Calculated properties

| Crystal | Space group | Case | Functional | Remark | Result |
|---|---|---|---|---|---|
| La3MnSi5 | Imma | - | r²SCAN | - | volume 22 Å³ per atom |
| In6Al6SbAs11 | P2221 | - | r2SCAN+rVV10 | - | volume 26 Å³ per atom |
| K2Ba3F8 | P-3m1 | (0001) facet | r2SCAN+rVV10 | - | ionization energy 5.6 eV |
| Lu2YC | R-3m | - | r2SCAN+D4 | - | formation energy -0.4 eV per atom |
| Sc6Hg2B10Bi | P3m1 | - | PBEsol | - | density 6.71 g/cm³; energy above competing phases 45 meV/atom; states at Fermi level 0.40 per eV per atom |
| CaHgO2 | R-3m | face: (0 0 1) | r2SCAN, with faces that a learned potential relaxed and DFT didn't | - | formation energy of a 5 nm particle, from slabs that a learned potential relaxed and DFT didn't -1.825 eV per atom |
| Sr6Nb2O11 | P1 | - | r2SCAN+rVV10 | - | formation energy -3.1 eV per atom |
| Li3Ag5Cd8In8S24 | P2 | - | r²SCAN | - | formation energy -0.8 eV per atom |
| Tl2RuO6 | P42/mnm | - | r²SCAN | - | bulk modulus 127 GPa |
| NiHfF7 | P21 | - | r2SCAN+rVV10 | - | volume 12 Å³ per atom |
| Ba2NdAg2 | P4/mbm | face: (0 0 1) | PBEsol, with faces that a learned potential relaxed and DFT didn't | - | formation energy of a 5 nm particle, from slabs that a learned potential relaxed and DFT didn't 0.067 eV per atom |
| monoclinic La2NiMnO6 | - | - | r2SCAN+U | - | shear modulus 82 GPa; Young's modulus 211 GPa |
| NaY2S3 | P-3m1 | - | PBEsol | - | shear modulus 38 GPa; Young's modulus 94 GPa |
| Cs4Hf10Zr4C7O14 | R3 | - | r²SCAN | - | shear modulus 42 GPa; Young's modulus 111 GPa |
| Sr3IrO6 | P-31c | - | r²SCAN | - | formation energy -2.3 eV per atom |
| Rb2Y3BO4N2 | R-3m | - | r²SCAN | - | bulk modulus 93 GPa |
| Fe2AlSi | Fm-3m | - | r²SCAN | the magnetic order is undecided | largest atomic moment 0.20 μB; magnetisation 0.10 T; size of the spin polarisation at Fermi level 54 %; lead of parallel spins over the best other order 3 meV per magnetic atom |
| Ag2CuPSe4 | I-4 | substitutional As impurity at the Se site (AsSe) | the study of a defect (r2SCAN, against HSE06's band edges) | - | defect's formation energy in mid-gap, under the growth that favours it 1.14 eV |
| Mn3NiSb3 | Pnma | - | r²SCAN | - | density 7.37 g/cm³; energy above competing phases 113 meV/atom; cohesive energy 3.32 eV/atom; states at Fermi level 0.50 per eV per atom |
| rutile-type PdF2 | - | (101) facet, slab: large | the study of adsorption in HSE06+D4 (starting from r2SCAN's structures) | - | adsorption energy of H2O by HSE06+D4 -1.08 eV |
| Th3ON2Te2 | P-4m2 | - | r2SCAN+rVV10 | - | magnetic moment 0.0 μB per atom |
| Sr2MgH2O2 | I4/mmm | - | HSE06 | - | formation energy -1.8 eV per atom |
| Sc17SnSe18S18 | P1 | - | r²SCAN | - | formation energy -1.6 eV per atom |
| Ta3Ru5 | Pbam | - | r²SCAN | - | shear modulus 120 GPa; Young's modulus 315 GPa |